formula  symmetry  functional  formation enthalpy [eV per atom]
Na3Rh3PuS8  R-3m  r2SCAN  -1.08
Sc6N2S  C2/m  r2SCAN  -1.35
Fr₄PdSi₂O₇  P1̄  r2SCAN  -2.18
C₈H₇Br₃N₂O₃  P1̄  r2SCAN+rVV10  -0.28
ZrPd₈Al₂  C2/m  r2SCAN  -0.71
La2AuSn  Amm2  r2SCAN  -0.88
La8CoAl2  C2/m  r2SCAN  -0.18
Sn₄AsSe₆  Cc  r2SCAN+rVV10  -0.27
Na₂YOsO₆  P2₁/c  r2SCAN  -2.06
Ca3Pd20Si6  Fm-3m  r2SCAN  -0.75
KHg₂Br₅  P2₁/m  r2SCAN+rVV10  -0.88
Sr₄Sb₂S  Cmce  r2SCAN+rVV10  -1.53